When tetragonal Ga$_{3}$Co$_{2}$Fe [No. 123] is calculated with r²SCAN, the elastic shear modulus is 80.8 GPa, the Young's modulus of elasticity is 207 GPa, the ν is 0.28, the calculated density is 8.80 g/cm3, the K is 154 GPa and the universal anisotropy index A^U is 0.42.
When ZrPd2Au [I4/mmm] is calculated with r²SCAN, the elastic shear modulus is 69.6 GPa, the Young's modulus of elasticity is 185 GPa, the ν is 0.33, the calculated density is 12.4 g/cm3, the K is 179 GPa and the universal anisotropy index A^U is 0.51.
We ran r²SCAN on monoclinic Sc$_{4}$GePSe$_{2}$ [No. 10] and found that its elastic shear modulus is 59.8 GPa, its Young's modulus of elasticity is 146 GPa, its ν is 0.22, its calculated density is 4.53 g/cm3, its K is 87.6 GPa and its universal anisotropy index A^U is 0.31.
When cubic AlCo$_{10}$B$_{3}$ [No. 225] is calculated with r²SCAN, the elastic shear modulus is 82.4 GPa, the Young's modulus of elasticity is 220 GPa, the ν is 0.34, the calculated density is 7.79 g/cm3, the K is 223 GPa and the universal anisotropy index A^U is 0.31.
We ran r²SCAN on tetragonal In$_{4}$Ag$_{2}$Sc [No. 123] and found that its elastic shear modulus is 30.3 GPa, its Young's modulus of elasticity is 79.6 GPa, its ν is 0.31, its calculated density is 7.74 g/cm3, its K is 70.4 GPa and its universal anisotropy index A^U is 0.48.
We ran r²SCAN on tetragonal Ga$_{8}$Mn$_{4}$Ca [No. 139] and found that its elastic shear modulus is 46.5 GPa, its Young's modulus of elasticity is 114 GPa, its ν is 0.23, its calculated density is 6.44 g/cm3, its K is 68.8 GPa and its universal anisotropy index A^U is 0.06.
We ran r²SCAN on orthorhombic Mn$_{5}$B$_{6}$ [No. 65] and found that its elastic shear modulus is 190 GPa, its Young's modulus of elasticity is 453 GPa, its ν is 0.19, its calculated density is 6.24 g/cm3, its K is 244 GPa and its universal anisotropy index A^U is 0.10.
We ran r²SCAN on orthorhombic ZrAg$_{2}$SrF$_{8}$ [No. 47] and found that its elastic shear modulus is 23.3 GPa, its Young's modulus of elasticity is 63.3 GPa, its ν is 0.36, its calculated density is 5.18 g/cm3, its K is 72.0 GPa and its universal anisotropy index A^U is 0.77.